Formula; System; Method; Remark; Result
uncovered (111) face of rhodium; "band of the C-C stretch of CH bonded to two C and Rh (mixed with the bend of CH bonded to two C and Rh; the higher in wavenumber of 2 such; 2 modes per cell) at the reacting site before the step C5H5* + H* → CpH (earlier: CpH dissociates at a bond to H), 1.0 nm² cell"; PBEsol; not checked against measurements; IR intensity per cell from the dynamic dipole normal to the surface 0.0 km/mol
amorphous SiO2 with a surface OH density of 4.1 nm⁻²; "W atom (in Cl4W; bonded to 4 Cl, and to 2 O of the surface) of the adsorbed product of the step O-H* + O-WCl5* → (O)2WCl4* + HCl (earlier: WCl6 binds at O-H and loses Cl as HCl), coverage 0.69 per nm²"; HSE06 ΔSCF on r2SCAN+rVV10 geometries; "not checked against measurements; one small patch, and a learned potential made the glass; the surface is metastable, as it has a lower form; the product may have lower forms; less sure, as electrons probably drifted into a level that the hole pulls down; less sure for a transition metal in a compound"; W 4f7/2 binding energy shift relative to W bonded to 6 Cl in gas-phase WCl6 -0.70 eV